First-principles data

monoclinic scandium orthotantalate (ScTaO₄) [Pc] | PBEsol (remark: doubtful: it includes the strain energy of another functional's geometry) | ΔH_f -3.3 eV atom⁻¹
Si2CGe [P3m1] | PBEsol | ΔH_f 0.3 eV atom⁻¹
KAgCl2 [P-3m1] | PBEsol | ΔH_f -1.2 eV atom⁻¹
rhombohedral titanium bismuth ruthenium oxide TiBiRu₂O₆ [R3] | PBE | ΔH_f -1.3 eV atom⁻¹
monoclinic Ge4 Pb1 Si2 Sn1 [Pm] | SevenNet-l3i5 (machine-learned potential) | ΔH_f 0.1 eV atom⁻¹
monoclinic Ge1 Mg1 O2 [Pm] | PBE+D3(BJ) (remark: doubtful: it includes the strain energy of another functional's geometry) | ΔH_f -1.8 eV atom⁻¹
GaBAsSb [P3m1] | r2SCAN | ΔH_f 0.2 eV atom⁻¹
PbGeO2 [P4/nmm] | MACE-MPA-0 (machine-learned potential) (remark: doubtful: it includes the strain energy of another functional's geometry) | ΔH_f -1.1 eV atom⁻¹
TiVO4 [Pmn21] | revTPSS (remark: doubtful: it includes the strain energy of another functional's geometry) | ΔH_f -2.6 eV atom⁻¹
Hf2V2Si3Ge [Pm] | PBE (remark: doubtful: it includes the strain energy of another functional's geometry) | ΔH_f -0.4 eV atom⁻¹
trigonal Ge1 S1 Se1 [P3m1] | PBE+D3 | ΔH_f -0.2 eV atom⁻¹
trigonal Cd1 Ge2 Si1 Te5 [P3m1] | rev-vdW-DF2 | ΔH_f 0.0 eV atom⁻¹
monoclinic As2 Ga7 P4 Sb1 [Cm] | SevenNet-l3i5 (machine-learned potential) | ΔH_f -0.3 eV atom⁻¹
rhombohedral scandium bismuth telluride Sc₂Bi₂Te₃ [R3̄m] | PBE+D3(BJ) | ΔH_f -0.3 eV atom⁻¹
tetragonal F1 K1 N2 W1 [P4/mmm] | r2SCAN | ΔH_f -1.0 eV atom⁻¹
tetragonal rubidium barium vanadium oxide RbBa₂V₃O₁₀ [P4/mmm] | PBE+U | ΔH_f -2.6 eV atom⁻¹
SrNbBiS6 [P312] | r2SCAN (remark: doubtful: it includes the strain energy of another functional's geometry) | ΔH_f -0.8 eV atom⁻¹
In3PAs2 [P3m1] | PBEsol | ΔH_f -0.2 eV atom⁻¹
Al2B4N3Sb3 [Amm2] | r2SCAN+rVV10 | ΔH_f 0.3 eV atom⁻¹
monoclinic Ge1 Hf1 Si3 Zr1 [Cm] | PBEsol | ΔH_f -0.7 eV atom⁻¹
monoclinic scandium aluminum nitride Sc₃Al₂N₅ [C2/m] | PBE | ΔH_f -1.5 eV atom⁻¹
Sb4SeTe5 [Cm] | PBE+D3(BJ) | ΔH_f -0.1 eV atom⁻¹
HgMnF5 [P21/c] | PBE+U | ΔH_f -2.3 eV atom⁻¹
cubic mercury oxide (HgO) [F4̄3m] | r2SCAN | ΔH_f -0.2 eV atom⁻¹; vs experiment: HgO (montroydite, Pnma): formation enthalpy -21.7 kcal/mol (red form)
trigonal N2 Si1 W1 [P3m1] | PET-OMat-S (machine-learned potential) | ΔH_f -0.6 eV atom⁻¹
ZrHf3O8 [Pmm2] | MACE-MPA-0 (machine-learned potential) | ΔH_f -3.6 eV atom⁻¹
orthorhombic Al3 N2 P1 [Imm2] | SevenNet-0 (machine-learned potential) | ΔH_f -0.9 eV atom⁻¹
tetragonal Fe-Co-Ni compound FeCo₄Ni₃ [P4̄m2] | PBEsol | ΔH_f 0.0 eV atom⁻¹
monoclinic silicon(IV) sulfide (SiS₂) [P2₁/c] | PBE+D3(BJ) | ΔH_f -0.7 eV atom⁻¹; vs experiment: SiS2 (Ibam): formation enthalpy -250.6 kJ/mol (298 K)
orthorhombic ruthenium iridium niobium oxide RuIr₂NbO₈ [Cmm2] | revPBE (remark: doubtful: it includes the strain energy of another functional's geometry) | ΔH_f -1.2 eV atom⁻¹
rhombohedral indium gallium aluminum nitride InGa₃Al₂N₆ [R3] | PBEsol | ΔH_f -0.8 eV atom⁻¹
cubic Ag-Cu-Al compound AgCu₂Al [F4̄3m] | PBEsol | ΔH_f -0.1 eV atom⁻¹